{"formula": "oxygen-vacancy–hydrogen complex near the interface of an amorphous SiO₂ film on amorphous InGaZnO₄", "case": "0.8 angstroms inside the InGaZnO₄ (amorphous) from interface 1", "xc": "r²SCAN", "remark": "one site in one model; one charge is only metastable; the passivant doesn't stay bonded at the defect; includes a wider rearrangement of the stack; the same calculation in HSE06 missed its lab check", "E(+3/+1) − EV, with EV of amorphous InGaZnO₄ [eV]": 1.70}
{"formula": "oxygen interstitial near the heterointerface of an amorphous Al₂O₃ film on amorphous InGaZnO₄", "case": "depth of 2.3 Å in amorphous InGaZnO₄ from interface 1, 2 O neighbor(s) in charge state +2, 2 Ga and 1 Zn neighbor(s) in charge state -2", "xc": "TASK", "remark": "one site in one model; the glass itself may hold the carrier; includes a wider rearrangement of the stack; the defect moves or rebonds away from this site; not converged with the cell's size; the same calculation in HSE06 missed its lab check", "E(0/-2) − EV, with EV of amorphous InGaZnO₄ [eV]": 0.69}
{"formula": "oxygen-vacancy–hydrogen complex near the interface of an amorphous HfO₂ film on amorphous InGaZnO₄", "case": "2.4 angstroms inside the InGaZnO₄ (amorphous) from interface 1", "xc": "HSE", "remark": "one site in one model; one charge is only metastable; the glass itself may hold the carrier; the passivant doesn't stay bonded at the defect; includes a wider rearrangement of the stack; its depth differs with its charge; this method missed its lab check", "E(+3/+1) − EV, with EV of amorphous InGaZnO₄ [eV]": 3.36}